First-principles data

BLYP gives the (100) La4Cu2O surface [I4/mmm] (slab thickness = 7.4 Å) a mean density of states in a window of roughly ±0.2 eV centred on E_F of 1.355 states/eV per atom.

rev-vdW-DF2 gives the (110) surface of HfTiAg2 [P4mm] (7.1 Å film) a mean density of states in a window of roughly ±0.2 eV centred on E_F of 1.087 states/eV per atom.

r2SCAN predicts that the (110) Zr3Fe2Ir surface [P4/mmm] (slab thickness = 9.0 Å) has a mean density of states in a window of roughly ±0.2 eV centred on E_F of 0.807 states/eV per atom, a near-E_F spin polarization of -42.36 % and a maximum local spin moment of 2.525 μB.

r2SCAN predicts that the (11-20) Co3Ni2 surface [R-3m] (slab thickness = 3.7 Å) has a mean density of states in a window of roughly ±0.2 eV centred on E_F of 0.915 states/eV per atom, a near-E_F spin polarization of -63.42 % and a maximum local spin moment of 2.134 μB.